DFT results

cubic cadmium peroxide (space group Pa$\bar{3}$) / DFT-PBEsol / volume 12 Å³/atom
ordered Fe$_3$Sn$_{0.5}$Ge$_{0.5}$ (space group P4/mmm) / MACE-MPA-0 (machine-learned potential) (remark: without LO-TO splitting) / highest zone-center phonon frequency 237 cm-1
TlRuBa$_2$O$_6$ (space group Fm$\bar{3}$m), on the lattice of Ba2RuAlO6 / v2-sregTM / calculated band gap 0.7 eV
NbGaSr$_2$O$_6$ (space group I4/m) / DFT (LDA) / volume 12 Å³/atom
Y$_2$SbTe (space group C2/m) / AM05 / calculated band gap 0.0 eV
CuAl$_2$W (space group P4/mmm), on the lattice of WPt2Cu / DFT (LDA) / calculated band gap 0.0 eV
SnTeHBr (space group R3m) / r²SCAN+D3(BJ) / density 5.838 g/cm³ / mean distance to the nearest neighbour 2.602 Å / lattice constant a 3.578 Å / lattice constant c 25.19 Å / mean distance from the Sn site to its 3 nearest neighbours 2.077 Å
ordered CdS$_{0.6}$Se$_{0.4}$ (space group Immm) / DFT-PBEsol / density of states within about 0.2 eV of the Fermi level 0.199 states/eV per atom